Compound & Space group & Theory & Computed largest eigenvalue gap in the neighborhood of the Fermi level [eV] & Computed E_gap (HOMO-LUMO) [eV] \\
\hline
B4Mg & Pnma, orthorhombic & HSE06 & 0.727 & 0.727 \\